Crystal & Space group & Case & Method & Mass-weighted structural difference ΔQ = (Σ m$_{i}$ ΔR_i²)^½ between charge states 0 and -1 [amu^½ Å] & Maximum displacement of any atom between the q = 0 and q = -1 geometries [angstrom] \\
\hline
monoclinic HfO2 & P21/c & Lu on Hf's site next to a vacancy of O, on the O site with 3 Hf neighbours at a mean 2.08 Å, net spin 1 μB at charge 0 and 0 μB at charge -1 & DD-r2SCAN & 2.99 & 0.13 \\